HSE gives the (010) surface of Cs2Cd2OSe2 in C2/m (10.8 Å film) a specific surface energy of 0.34 J/m^2.
r²SCAN gives the (11-20) surface of Sc2N in R-3m (8.0 Å film) a calculated band gap of 0.00 eV.
GGA-PBEsol predicts that the (110) face of AgAuMg<sub>2</sub> in No. 225 (6.9 Å film) has a work function Φ of 4.04 eV.
PBEsol0 predicts that a neutral S vacancy (site 4 of 4) in KLaGeS4 in P21 (28-atom cell) has a calculated largest energy gap near the Fermi level of 3.787 eV and a calculated HOMO-LUMO gap of 3.787 eV. As measured, undoped KLaGeS4 (monoclinic, P21) has a band gap of 3.4 eV.